At the r2SCAN level, AuHg₂InS₄ in No. 8 shows a crystal density of 6.884 g/cm3, a mean nearest-neighbour distance of 2.471 angstrom, a unit cell dimension a of 15.37 angstrom, a unit cell dimension b of 4.125 angstrom, a c lattice constant of 7.243 angstrom and a conventional unit-cell parameter β of 117.9 degrees.
At the HSE06 level, Al₆TeO₁₂ in No. 148 shows a crystal density of 4.668 g/cm3, a mean nearest-neighbour distance of 1.863 angstrom, a unit cell dimension a of 8.599 angstrom, a c lattice constant of 8.022 angstrom and a mean bond length between the Al site and its 6 nearest neighbours of 1.933 angstrom.
According to r2SCAN, InAlWS₆ in No. 163 has a crystal density of 4.764 g/cm3, a mean nearest-neighbour distance of 2.404 angstrom, a unit cell dimension a of 6.147 angstrom, a c lattice constant of 11.04 angstrom and a mean bond length between the S site and its 2 nearest neighbours of 2.374 angstrom.
According to r2SCAN+D3(BJ), Mo₃ZrS₇Te in No. 6 has a crystal density of 5.121 g/cm3, a mean nearest-neighbour distance of 2.451 angstrom, a unit cell dimension a of 5.754 angstrom, a unit cell dimension b of 3.304 angstrom, a c lattice constant of 12.47 angstrom and a conventional unit-cell parameter β of 90.43 degrees.
According to r2SCAN, CaMgSn₂O₆ in No. 31 has a crystal density of 5.642 g/cm3, a mean nearest-neighbour distance of 2.085 angstrom, a unit cell dimension a of 7.804 angstrom, a unit cell dimension b of 5.589 angstrom, a c lattice constant of 5.369 angstrom and a mean bond length between the Sn site and its 6 nearest neighbours of 2.070 angstrom.
At the r2SCAN level, La2TiN2S2 in I4/mmm shows a crystal density of 5.628 g/cm3, a mean nearest-neighbour distance of 2.373 angstrom, a unit cell dimension a of 4.091 angstrom, a c lattice constant of 14.73 angstrom and a S-site bond distance averaged over the first neighbor shell of 2.552 angstrom.
According to PBEsol, Au₄SeS in No. 166 has a crystal density of 13.61 g/cm3, a mean nearest-neighbour distance of 2.634 angstrom, a unit cell dimension a of 3.409 angstrom, a c lattice constant of 65.39 angstrom and an Au-site bond distance averaged over the first neighbor shell of 2.693 angstrom.
According to r2SCAN, Na₃Tl₃Ga₂N₆ in No. 174 has a crystal density of 6.874 g/cm3, a mean nearest-neighbour distance of 2.058 angstrom, a unit cell dimension a of 7.336 angstrom, a c lattice constant of 4.694 angstrom and a mean bond length between the Tl site and its 4 nearest neighbours of 2.348 angstrom.
According to r2SCAN, LaRhSiP in No. 129 has a crystal density of 6.242 g/cm3, a mean nearest-neighbour distance of 2.465 angstrom, a unit cell dimension a of 4.153 angstrom, a c lattice constant of 9.282 angstrom and a mean bond length between the Rh site and its 4 nearest neighbours of 2.383 angstrom.
According to r2SCAN, Ga4Al3As3Sb4 in R3m has a crystal density of 4.804 g/cm3, a mean nearest-neighbour distance of 2.535 angstrom, a unit cell dimension a of 4.216 angstrom, a c lattice constant of 72.19 angstrom and a mean bond length between the As site and its 4 nearest neighbours of 2.524 angstrom.
At the HSE06 level, Cd3Be3SSe5 in Cm shows a crystal density of 4.977 g/cm3, a mean nearest-neighbour distance of 2.332 angstrom, a unit cell dimension a of 21.13 angstrom, a unit cell dimension b of 3.891 angstrom, a c lattice constant of 6.422 angstrom and a conventional unit-cell parameter β of 90.00 degrees.
At the PBEsol level, Mn4FeIr3 in I4/mmm shows a crystal density of 13.81 g/cm3, a mean nearest-neighbour distance of 2.536 angstrom, a unit cell dimension a of 4.149 angstrom, a c lattice constant of 11.91 angstrom and a mean bond length between the Mn site and its 14 nearest neighbours of 2.723 angstrom.
According to PBEsol, Cr3Co in Pm-3n (-0.8% uniaxial strain along [001]) has a crystal density of 8.231 g/cm3, a mean nearest-neighbour distance of 2.274 angstrom, a shortest Co nearest-neighbour distance of 2.464 angstrom, a distance from Co to its farthest first-shell neighbor of 2.482 angstrom and an average lateral strain of 0.192 %.
At the PBEsol level, YbGa₂P₂ in No. 164 shows a crystal density of 6.612 g/cm3, a mean nearest-neighbour distance of 2.510 angstrom, a unit cell dimension a of 4.296 angstrom, a c lattice constant of 5.883 angstrom and a mean bond length between the Ga site and its 4 nearest neighbours of 2.489 angstrom.
According to r2SCAN, LaBiO₂ in No. 166 has a crystal density of 7.475 g/cm3, a mean nearest-neighbour distance of 2.380 angstrom, a unit cell dimension a of 3.756 angstrom, a c lattice constant of 20.72 angstrom and a mean bond length between the La site and its 6 nearest neighbours of 2.427 angstrom.
According to r2SCAN, AlMoN₂ in No. 51 has a crystal density of 6.644 g/cm3, a mean nearest-neighbour distance of 2.061 angstrom, a unit cell dimension a of 5.045 angstrom, a unit cell dimension b of 2.797 angstrom, a c lattice constant of 5.347 angstrom and a mean bond length between the Al site and its 6 nearest neighbours of 2.035 angstrom.
According to r2SCAN, Mg₂Zr₃O₈ in No. 12 has a crystal density of 4.452 g/cm3, a mean nearest-neighbour distance of 2.058 angstrom, a unit cell dimension a of 9.959 angstrom, a unit cell dimension b of 6.269 angstrom, a c lattice constant of 5.469 angstrom and a conventional unit-cell parameter β of 100.3 degrees.
According to PBEsol, FeCo₄Sn in No. 12 has a crystal density of 9.544 g/cm3, a mean nearest-neighbour distance of 2.457 angstrom, a unit cell dimension a of 8.066 angstrom, a unit cell dimension b of 3.530 angstrom, a c lattice constant of 5.282 angstrom and a conventional unit-cell parameter β of 108.4 degrees.
According to PBEsol, Ba₃La₃InO₉ in No. 146 has a crystal density of 6.145 g/cm3, a mean nearest-neighbour distance of 2.362 angstrom, a unit cell dimension a of 6.201 angstrom, a c lattice constant of 26.47 angstrom and a mean bond length between the In site and its 6 nearest neighbours of 2.263 angstrom.
At the PBEsol level, Pb2ZnSnSe2S2 in Pm shows a crystal density of 6.876 g/cm3, a mean nearest-neighbour distance of 2.651 angstrom, a unit cell dimension a of 7.091 angstrom, a unit cell dimension b of 4.040 angstrom, a c lattice constant of 20.76 angstrom and a conventional unit-cell parameter β of 90.10 degrees.
According to PBEsol, MnPt₄Co₅ in No. 83 has a crystal density of 14.88 g/cm3, a mean nearest-neighbour distance of 2.587 angstrom, a unit cell dimension a of 5.878 angstrom, a c lattice constant of 3.650 angstrom and a mean bond length between the Co site and its 12 nearest neighbours of 2.613 angstrom.
According to HSE06, NaLiLuSbS4 in P2/m has a crystal density of 4.466 g/cm3, a mean nearest-neighbour distance of 2.724 angstrom, a unit cell dimension a of 6.789 angstrom, a unit cell dimension b of 3.884 angstrom, a c lattice constant of 6.799 angstrom and a conventional unit-cell parameter β of 109.4 degrees.
According to r2SCAN+D3(BJ), WReS4 in P-6m2 has a crystal density of 7.646 g/cm3, a mean nearest-neighbour distance of 2.396 angstrom, a unit cell dimension a of 3.207 angstrom, a c lattice constant of 12.15 angstrom and a mean bond length between the Re site and its 6 nearest neighbours of 2.378 angstrom.
According to r2SCAN, Ru₈Ga in No. 139 has a crystal density of 11.80 g/cm3, a mean nearest-neighbour distance of 2.603 angstrom, a unit cell dimension a of 8.076 angstrom, a c lattice constant of 3.791 angstrom and a mean bond length between the Ru site and its 12 nearest neighbours of 2.683 angstrom.